DFT results

| compound | symmetry | system | functional | remark | result | expt. |
|---|---|---|---|---|---|---|
| cubic Ag1 Cu1 Ni1 Sn1 | F-43m | - | DFT (PBEsol) | - | wavenumber of the lowest-lying optical phonon at the Brillouin zone centre (negative if imaginary) 135.3 1/cm | - |
| Au3CuNi2Sn2 | Amm2 | Ag substituting for Cu, 1 in 4 | r2SCAN meta-GGA | doubtful: it relaxed to a cell whose proportions differ from the given one's by over 8% | density of electronic states g(E) within roughly 0.4 eV on either side of the Fermi level 0.470 states/eV per atom | - |
| ThSi2-type barium digermanide(110) | - | 10.0 Å thick | BLYP | - | density of electronic states g(E) within roughly 0.2 eV on either side of the Fermi level 0.402 states/eV per atom | - |
| tetragonal La1 O8 V2 Y1(100) | I-4m2 | 3.6 Å thick | DFT (PBE) | - | ionization potential (IP) 6.85 eV | - |
| trirutile cobalt tantalate | - | neutral Co antisite on the Ta site, pure-element reservoirs, 36-atom supercell | r2SCAN meta-GGA | - | ΔE<sub>f</sub> 8.58 eV | - |
| trigonal Cd1 S6 Zn5 | P3m1 | - | DFT (PBEsol) | - | unit cell dimension a 3.830 Å; unit-cell parameter c 18.94 Å | - |
| orthorhombic Hf2 O8 Ti1 W1 | Cmmm | neutral vacant Hf site, 24 atoms/cell | DFT-LDA | doubtful | density of electronic states g(E) within roughly 0.4 eV on either side of the Fermi level 0.000 states/eV per atom | - |
| hcp elemental silver | P6<sub>3</sub>/mmc | neutral vacancy, pure-element reservoirs, 36-atom supercell | DFT (PBEsol) | - | ΔE<sub>f</sub> 1.02 eV | Ag (Fm-3m): vacancy formation energy 1.1 eV (average of experimental values) |
| monoclinic Pt1 Se4 Sn1 | C2/m | atomically thin sheet, 1 monolayer | rSCAN | - | theoretical lowest direct bandgap 1.454 eV | - |
| monoclinic ordered In<sub>0.5</sub>GaAl<sub>0.5</sub>O<sub>3</sub> | Cm | - | DFT (PBE) | - | effective mass of electrons 0.26 m₀ | - |
| trigonal ordered Cd<sub>0.5</sub>Zn<sub>0.5</sub>Se<sub>0.5</sub>Te<sub>0.5</sub>(11-20) | P3m1 | 8.7 Å thick | PBE+D3(BJ) | - | ionization potential (IP) 5.28 eV | - |
| KScO2 | R-3m | - | DFT-LDA | - | mean atomic volume 12.9 Å³/atom | - |
| monoclinic copper indium telluride (CuInTe<sub>2</sub>) | C2/m | (010) face, 8.3 Å thick | DFT (PBE) | - | average distance from each atom to its closest neighbor 2.729 Å; separation of the film's two opposite outermost atomic planes 6.383 Å; min. internuclear distance 2.634 Å | - |
| monoclinic ordered W<sub>0.5</sub>Mo<sub>0.5</sub>Te<sub>2</sub> | C2/m | - | DFT (PBE) | doubtful: it includes the strain energy of another functional's geometry | enthalpy of formation -0.16 eV per atom | - |
| trigonal Au1 Ni1 Sn2(10-10) | P-3m1 | 10.9 Å thick | r2SCAN meta-GGA | doubtful: it includes the strain energy of another functional's geometry | E<sub>surf</sub> 0.90 J m-2 | - |
| ordered GaTe<sub>0.5</sub>S<sub>0.5</sub> | - | atomically thin sheet | vdW-DF-cx | - | electron affinity χ 4.01 eV | - |
| orthorhombic I2 S1 Sb2 Se1 | Pmc2<sub>1</sub> | atomically thin sheet, 1 monolayer | MACE-MPA-0+D3(BJ) (machine-learned potential) | - | enthalpy of formation -0.44 eV per atom | - |
| orthorhombic Mo3 Nb1 Ta1 Ti1(010) | Cmm2 | 9.1 Å thick | r²SCAN+rVV10 | doubtful: it includes the strain energy of another functional's geometry | E<sub>surf</sub> 2.76 J m-2 | - |
| cubic Co7 Ge6 Ti4 | Im-3m | neutral vacant Ti site, pure-element reservoirs, 34-atom supercell | MS2 | doubtful: it includes the strain energy of another functional's geometry | ΔE<sub>f</sub> 2.71 eV | - |
| orthorhombic Li1 N3 Si2(110) | Cmc2<sub>1</sub> | 13.7 Å thick | HSE06@PBE | - | electron affinity χ 1.35 eV | - |
| monoclinic Hf1 O8 Ti2 V1 | P2 | - | DFT-LDA | - | largest atomic spin magnetic moment 0.806 Bohr magnetons | - |
| HfTiO4 | C2/m | (100) surface, 10.2 Å film | DFT (PBE) | - | electron affinity χ 3.74 eV | - |
| trigonal ordered W<sub>0.5</sub>Mo<sub>0.5</sub>STe | P3m1 | neutral W antisite on the S site (next to 3 Mo), pure-element reservoirs, 24-atom supercell | SevenNet-l3i5 (machine-learned potential) | doubtful: it includes the strain energy of another functional's geometry | ΔE<sub>f</sub> 5.03 eV | - |
| orthorhombic Co1 Ge2 Ru1 V2(100) | Pmn2<sub>1</sub> | 7.6 Å thick | r2SCAN meta-GGA | - | E<sub>surf</sub> 1.86 J m-2 | - |